Q: What does DFT-PBEsol give for (111)-oriented germanium with 66.7% Cl and 33.3% H surface coverage at +0.5% strain (remark: counted from the hydrogen-terminated face)?
A: The change in surface stress is -0.282 N/m.